DFT results

When AgCuF₄ (P2₁/c) is calculated with PET-MAD-S 1.6 (machine-learned potential), the volume per atom is 12.9 A^3/atom.